Calculations on an O atom (bonded to 3 In; 1.59 Å from the defect) at interstitial H (charge -1; as a hydroxyl; nearest metals Ga at 2.5 Å, In at 2.6 Å, In at 2.8 Å, In at 2.8 Å and In at 3.1 Å) in underdense amorphous InGaZnO4 of density 5.24 g/cm³ with LAK on r2SCAN geometries (remark: such values missed their lab check; a learned potential made the glass; metals trap two of the electrons, and in HSE06 such forms are almost never as stable as charge +1) yield a ¹⁷O C_Q of 1.72 MHz.